{"formula": "triclinic CuC4NH3I", "sg": "P-1, no. 2", "case": "two-dimensional crystal, layer number N = 1", "xc": "r2SCAN+D3(BJ)", "formation energy [eV atom⁻¹]": -0.1}
{"formula": "rhombohedral Ti3Ru4Zn", "sg": "R-3m, no. 166", "xc": "N12", "remark": "doubtful: it includes the strain energy of another functional's geometry", "formation energy [eV atom⁻¹]": -0.6}
{"formula": "hexagonal Sc3IrRh2Sn3", "sg": "P-62m, no. 189", "xc": "TM", "remark": "doubtful: it includes the strain energy of another functional's geometry", "formation energy [eV atom⁻¹]": -0.9}
{"formula": "cubic MgRhPdZn", "sg": "F-43m, no. 216", "xc": "DFT-r2SCAN", "formation energy [eV atom⁻¹]": -0.6}
{"formula": "monoclinic PbBi2Te2Se2", "sg": "P2/m, no. 10", "xc": "rev-vdW-DF2", "formation energy [eV atom⁻¹]": -0.3}
{"formula": "Mg6Sn5Bi", "sg": "Immm", "xc": "r2SCAN+D3(BJ)", "formation energy [eV atom⁻¹]": -0.1}
{"formula": "tetragonal Sc2PdAg", "sg": "P4/mmm, no. 123", "xc": "DFT-PBEsol", "formation energy [eV atom⁻¹]": -0.6}
{"formula": "tetragonal Sc4TiIn5", "sg": "P4/mmm, no. 123", "xc": "PET-OMat-S (machine-learned potential)", "formation energy [eV atom⁻¹]": -0.4}
{"formula": "cubic Zr4Au4Al3Ga", "sg": "P-43m, no. 215", "xc": "MACE-MPA-0 (machine-learned potential)", "formation energy [eV atom⁻¹]": -0.5}
{"formula": "monoclinic TaSnSe4", "sg": "C2/m, no. 12", "case": "two-dimensional crystal, layer number N = 1", "xc": "r2SCAN+D3(BJ)", "formation energy [eV atom⁻¹]": -0.6}
{"formula": "tetragonal CaLaCo4Ge4", "sg": "P4/mmm, no. 123", "xc": "DFT (LDA)", "remark": "doubtful: it includes the strain energy of another functional's geometry", "formation energy [eV atom⁻¹]": -0.5}
{"formula": "PoBiBr", "sg": "P3m1", "case": "sheet, 1 layer", "xc": "PET-MAD-S 1.6+D3(BJ) (machine-learned potential)", "formation energy [eV atom⁻¹]": -0.5}
{"formula": "triclinic Bi4Ta2O11", "sg": "P-1, no. 2", "xc": "BLYP", "remark": "doubtful: it includes the strain energy of another functional's geometry", "formation energy [eV atom⁻¹]": -2.0}
{"formula": "orthorhombic NbRuAu", "sg": "Cmcm, no. 63", "xc": "r2SCAN+SOC", "remark": "doubtful: it includes the strain energy of another functional's geometry", "formation energy [eV atom⁻¹]": -0.2}
{"formula": "monoclinic InGa3P3Sb", "sg": "Pm, no. 6", "xc": "DFT-r2SCAN", "formation energy [eV atom⁻¹]": -0.3}
{"formula": "Nb3C2", "sg": "P4/mbm", "xc": "DFT-HSE06", "formation energy [eV atom⁻¹]": -0.3}
{"formula": "orthorhombic V4Cu3Ni", "sg": "Fmm2, no. 42", "xc": "N12", "remark": "doubtful: it includes the strain energy of another functional's geometry", "formation energy [eV atom⁻¹]": 0.1}
{"formula": "tetragonal Y5ScIn2N2", "sg": "I4/mmm, no. 139", "xc": "PET-MAD-S 1.6 (machine-learned potential)", "formation energy [eV atom⁻¹]": -1.2}
{"formula": "BaMg5Al2", "sg": "Immm", "xc": "SOGGA", "formation energy [eV atom⁻¹]": -0.1}
{"formula": "triclinic ordered InTe0.5S2.5", "sg": "P1, no. 1", "xc": "WC", "remark": "doubtful: it includes the strain energy of another functional's geometry", "formation energy [eV atom⁻¹]": -0.3}
{"formula": "cubic Cr2AuSe4", "sg": "Fd-3m, no. 227", "xc": "DFT-PBEsol", "formation energy [eV atom⁻¹]": -0.4}
{"formula": "tetragonal Sr2MgS2I2", "sg": "I4/mmm, no. 139", "xc": "DFT-PBEsol", "formation energy [eV atom⁻¹]": -1.8}
{"formula": "orthorhombic V2Ni3", "sg": "Cmcm, no. 63", "xc": "r2SCAN+rVV10", "remark": "doubtful: it includes the strain energy of another functional's geometry", "formation energy [eV atom⁻¹]": -0.2}
{"formula": "cubic CrSbSe", "sg": "P2_13, no. 198", "xc": "PET-OMat-S (machine-learned potential)", "formation energy [eV atom⁻¹]": -0.2}